## monoclinic Pb2Sn2SeTe3 (C2/m), (0 1 0) surface, d_slab = 8.9 Å
r²SCAN results
E_vac − E_CBM: 3.74 eV

## orthorhombic barium triselenide (Cmcm), (0 0 1) surface, d_slab = 8.8 Å
GGA-PBEsol results
E_vac − E_CBM: 3.75 eV

## ordered Mg0.2Cd0.8Se, thin (010)-oriented layer, ~9 Å thick ({110} of the parent cubic lattice)
GGA-PBEsol results
E_vac − E_CBM: 4.24 eV

## YHOSe (P21/m), (010) surface, 11.8 Å film
HSE results
E_vac − E_CBM: 2.04 eV

## tetragonal Cs2PbCl2Br2 (I4/mmm), (1 0 0) surface, d_slab = 14.0 Å
HISS results
E_vac − E_CBM: 2.22 eV

## Pb3CdSeTe3 (Amm2), (010) surface, 13.2 Å film
HSE results
remark: doubtful: the cell's symmetry or starting geometry may have kept it from a lower structure
E_vac − E_CBM: 4.33 eV

## tetragonal CaMgBi (I4/mmm), (1 0 0) surface, d_slab = 4.5 Å
HSE results
remark: doubtful: this k-mesh is coarse for a metal
E_vac − E_CBM: 3.16 eV

## monoclinic Al2Ge2O7 (C2/c), (0 0 1) surface, d_slab = 4.6 Å
DFT-LDA results
E_vac − E_CBM: 3.54 eV

## monoclinic InGaBP3 (Cm), (0 1 0) surface, d_slab = 5.5 Å
HSE results
E_vac − E_CBM: 4.68 eV

## trigonal MgZn2F6 (P-31m), (10-10) surface, d_slab = 4.4 Å
r²SCAN results
E_vac − E_CBM: 3.01 eV

## monoclinic Cs2TlAs (P21/m), (0 1 0) surface, d_slab = 9.9 Å
SCAN results
E_vac − E_CBM: 1.69 eV

## 2H-cadmium iodide, free-standing 2D crystal, 1L nanosheet
LDA+SOC results
E_vac − E_CBM: 4.17 eV

## HgGeS, thin (11-20)-oriented layer, ~9 Å thick
r²SCAN results
E_vac − E_CBM: 4.30 eV

## monoclinic copper antimony disulfide (C2/c), (0 0 1) surface, d_slab = 8.0 Å
r²SCAN results
E_vac − E_CBM: 4.39 eV
measured: CuSbS2 (phase not stated): electron affinity = 3.43 eV (measured ionisation energy minus 300 K indirect gap, XPS and optical absorption)

## SbSeCl, free-standing 2D crystal
HISS+SOC results
remark: doubtful
E_vac − E_CBM: 4.47 eV

## rhombohedral CdHg3Se2Te2 (R3m), (11-20) surface, d_slab = 6.7 Å
HSE results
E_vac − E_CBM: 4.04 eV

## tetragonal aluminum antimonide (P42/mnm), (1 0 0) surface, d_slab = 11.2 Å
r2SCAN+D3(BJ) results
E_vac − E_CBM: 4.63 eV
measured: AlSb (zincblende, F-43m): electron affinity = 3.65 eV

## tetragonal SrZn2P2 (I4/mmm), (1 0 0) surface, d_slab = 11.7 Å
r²SCAN results
E_vac − E_CBM: 3.37 eV

## orthorhombic TiSnS4 (Imma), (1 1 0) surface, d_slab = 10.0 Å
GGA-PBEsol results
E_vac − E_CBM: 5.36 eV

## orthorhombic Pb2SnSSe2 (Imm2), (0 1 0) surface, d_slab = 12.0 Å
HSE results
E_vac − E_CBM: 3.12 eV

## perovskite YRuO3, (0 0 1) surface, d_slab = 10.2 Å
HSE results
remark: doubtful: a missing or small moment may come from starting with too little spin, or none
E_vac − E_CBM: 3.86 eV

## orthorhombic BaZnSe2 (Pnma), (0 0 1) surface, d_slab = 15.2 Å
HSE results
E_vac − E_CBM: 2.96 eV

## cubic RhSbS (P213), (0 0 1) surface, d_slab = 6.0 Å
r²SCAN results
E_vac − E_CBM: 4.53 eV

## MgYCuP2 (P3m1), (11-20) surface, 16.0 Å film
GGA-PBEsol results
E_vac − E_CBM: 3.38 eV